DFT results

When an O atom (bonded to 1 In, 1 Ga and 1 Zn; 3.00 Å from the defect) at an O vacancy holding one H (charge +1; as H on metal; the missing O was bonded to 2 In and 1 Ga; nearest metals Ga at 1.8 Å, In at 2.1 Å, In at 2.2 Å, Ga at 3.1 Å and Ga at 3.2 Å) in amorphous multicomponent oxide with In, Ga and Zn cations in a mole ratio of 1:3:2 is calculated with DFT (r2SCAN) (remark: not checked against measurements; a learned potential made the glass; without the cell's charged background, about 0.2 eV higher per unit of positive charge; with the core hole its sign may differ), the ΔEB(O 1s, initial state) with respect to the pristine-film O average is -0.13 eV and the O 1s BE shift (initial state only, same atom, defective minus pristine) is 0.24 eV.
We ran DFT (r2SCAN) on Zn and Ti co-doped wurtzite GaN (8.33% and 8.33% of cation sites, respectively) (0 GPa, Ga₄₀Zn₄Ti₄N₄₈ quasirandom supercell, single configuration, one polar domain) (remark: not checked against measurements) and found that its piezoelectric stress constant e33 is 0.83 C/m², its piezoelectric stress constant e31 is -0.39 C/m², its piezoelectric stress constant e15 is -0.23 C/m² and its piezoelectric stress constant e31,f of a clamped thin film is -0.63 C/m².
We ran PBEsol on HSE06 geometries on the model's 3 In atoms bonded to five O in the amorphous InGa3Zn2O8 in a stack of amorphous HfO2 on amorphous InGa3Zn2O8 (remark: atoms' shifts narrowly missed their lab check; one small model of the interface) and found that its average initial-state In 3d core-level shift relative to the mean binding energy inside the amorphous InGa₃Zn₂O₈ is 0.02 eV, its minimum In 3d binding-energy shift in the initial-state approximation, referenced to the mean line inside the amorphous InGa₃Zn₂O₈ layer is -0.11 eV and its highest initial-state In 3d CLS from the average line in the interior of the amorphous InGa₃Zn₂O₈ is 0.21 eV.
When HF adsorbed on hydroxylated MgO(111), with 13.1 bridging OH per nm² (coverage 1.09 per nm², reacted: split into F (on Mg) and OH2 (with OH from the surface, unbound), 1 F-H bond opened) is calculated with ωB97M-V//r2SCAN+rVV10 (remark: not checked against measurements; other products may be lower), the adsorption energy of the reacted state relative to the gas-phase molecule (negative if exothermic) is -1.48 eV.